DFT results

Calculations on monoclinic Au2CuAgGe8P8 (#3) with r²SCAN yield a mean distance from Ag to its 2 nearest neighbours of 2.608 Å and a mean distance from Cu to its 2 nearest neighbours of 2.292 Å.